Compound & Space group & System & Theory & Remark & Result \\
\hline
a free-standing (110) film of 8 cation layers cut from polar orthorhombic (Pca21) ZrO2 & - & polar axis c, with 3 × (O replaced by 2 F) on each face per 37 Å² cell & r²SCAN+rVV10 & not checked against measurements; it may have no barrier to the lower form; only metastable & surface energy per unit area (mean of both faces, relative to the crystal and free HF and H2O at 0 K) -0.8 J m⁻²; excess energy over the bulk monoclinic (P21/c) polymorph and free HF and H$_2$O molecules at 0 K -204.2 meV per cation; ΔE$_{rxn}$ per O exchanged for 2 F (clean-slab reference, HF consumed, H$_2$O formed, negative if favored) -2.095 eV; energy relative to the most stable structure found for this film 64 meV per cation; absolute vacuum-level difference between the two surfaces 0.13 eV; IP − IP_bare (each from the bulk valence band edge and averaged over both faces) 3.46 eV \\
freestanding ($\bar{1}$01)-oriented monoclinic HfO$_2$ (P21/c) thin film with a thickness of 8 cation layers & - & with 1 H2O taken up on each face per 35 Å² cell & r²SCAN on r²SCAN+rVV10 geometries & the same calculation in r2SCAN+rVV10 missed its lab check & surface energy per unit area (mean of both faces, relative to the crystal and free H2O at 0 K) 0.7 J m⁻²; average adsorption energy E$_{ads}$ per H$_2$O molecule, referenced to the clean slab (negative if favourable) -1.917 eV \\
freestanding (001)-oriented monoclinic Hf$_{0.5}$Zr$_{0.5}$O$_2$ (P21/c) thin film with a thickness of 6 cation layers & - & Hf and Zr in alternate planes, with 1 × (O replaced by 2 F) on each face per 27 Å² cell & HSE06 on r²SCAN+rVV10 geometries & not checked against measurements & surface energy per unit area (mean of both faces, relative to the crystal and free HF and H2O at 0 K) -0.1 J m⁻²; excess energy over the bulk monoclinic (P21/c) polymorph and free HF and H$_2$O molecules at 0 K -17.2 meV per cation; bulk energy of the parent phase with respect to monoclinic P21/c bulk 0.1 meV per cation; ΔE$_{rxn}$ per O exchanged for 2 F (clean-slab reference, HF consumed, H$_2$O formed, negative if favored) -2.662 eV; absolute vacuum-level difference between the two surfaces 0.08 eV; IP − IP_bare (each from the bulk valence band edge and averaged over both faces) 0.05 eV \\
a free-standing (10-10) film of 12 cation layers cut from α (corundum, R-3c) Al2O3 & - & indexed on a 4.8 × 4.8 × 13.0 Å cell, with 2 × (O replaced by 2 F) on each face per 62 Å² cell & r²SCAN+rVV10 & not checked against measurements & surface energy per unit area (mean of both faces, relative to the crystal and free HF and H2O at 0 K) 1.2 J m⁻²; energy relative to the bulk α (corundum, R-3c) phase and free HF and H2O at 0 K 195.1 meV per cation; ΔE$_{rxn}$ per O exchanged for 2 F (clean-slab reference, HF consumed, H$_2$O formed, negative if favored) -2.769 eV; absolute vacuum-level difference between the two surfaces 0.72 eV \\
TiSi & No. 62 & (001) slab, outer planes as cut: Si/Ti/Ti/Si at depths of 0.0/0.1/1.4/1.5 Å, axes: 6.5 × 3.6 × 5.0 Å & RPBE//rev-vdW-DF2 & not checked against measurements & surface energy per unit area 2.2 J m⁻² \\
Ni2Si & Pnma & (110) surface, outer planes as cut: Ni/Ni/Si/Si at depths of 0.0/0.4/0.5/0.7 Å, axes: 5.0 × 3.7 × 7.0 Å & rev-vdW-DF2 & not checked against measurements & surface energy per unit area 2.2 J m⁻² \\
free-standing wurtzite (P6_3mc) AlN(11$\bar{2}$0) slab with 10 cation layers & - & with 4 H2O taken up on each face per 27 Å² cell & r²SCAN on r²SCAN+rVV10 geometries & the same calculation in r2SCAN+rVV10 missed its lab check & surface energy per unit area (mean of both faces, relative to the crystal and free H2O at 0 K) -2.3 J m⁻²; average adsorption energy E$_{ads}$ per H$_2$O molecule, referenced to the clean slab (negative if favourable) -2.033 eV \\
Rh & No. 225 & (7 $\bar{1}$ 1) facet, unreconstructed, vicinal to (100) & RPBE on rescaled PBEsol geometries & not checked against measurements & surface energy per unit area 2.2 J m⁻² \\
CoSi2 & - & (223) surface, fluorite structure, unreconstructed, terrace ending in a whole Si-Co-Si layer, vicinal to (111), third lowest-energy edge termination in PBEsol at midway chemical potentials, whose least coordinated atom is Co with 4 neighbours, with 1 fewer Si atom per period than the crystal and its terraces would have & PBEsol & not checked against measurements & surface energy per unit area (chemical potentials midway between the pure elements' limits) 2.1 J m⁻² \\
NiSi$_2$ & - & (223) slab, fluorite structure, unreconstructed, terrace ending in a whole Si-Ni-Si layer, vicinal to (111), third lowest-energy edge termination in PBEsol at midway chemical potentials, whose least coordinated atom is Ni with 4 neighbours, with 1 fewer Si atom per period than the crystal and its terraces would have & PBEsol & not checked against measurements & surface energy per unit area (chemical potentials midway between the pure elements' limits) 1.5 J m⁻² \\
ScAl$_3$ & - & (132) slab, L12 structure, unreconstructed, vicinal to (111), second lowest-energy edge termination in PBEsol at midway chemical potentials, whose least coordinated atom is Al with 6 neighbours, with 0.33 fewer Sc atoms per period than the crystal and its terraces would have & LDA on rescaled PBEsol geometries & not checked against measurements & surface energy per unit area (chemical potentials midway between the pure elements' limits) 1.8 J m⁻² \\
unsupported 6-cation-layer slab model of the brookite TiO$_2$ (100) surface & - & indexed on a 9.2 × 5.4 × 5.1 Å cell, with 1 × (O added as a peroxide) on each face per 28 Å² cell & r²SCAN on r²SCAN+rVV10 geometries & not checked against measurements & surface energy per unit area (mean of both faces, relative to the crystal and free O2 at 0 K) 1.4 J m⁻²; adsorption energy per O atom as peroxide, relative to the bare film and O$_2$ (negative if favorable) 0.491 eV; absolute vacuum-level difference between the two surfaces 0.01 eV \\
c-CeO$_2$(100) (fluorite, Fm-3m, free-standing slab, 6 cation layers) & - & with 4 H2O taken up on each face per 29 Å² cell & LDA on r²SCAN+rVV10 geometries & the same calculation in r2SCAN+rVV10 missed its lab check & surface energy per unit area (mean of both faces, relative to the crystal and free H2O at 0 K) -1.4 J m⁻²; average adsorption energy E$_{ads}$ per H$_2$O molecule, referenced to the clean slab (negative if favourable) -1.527 eV \\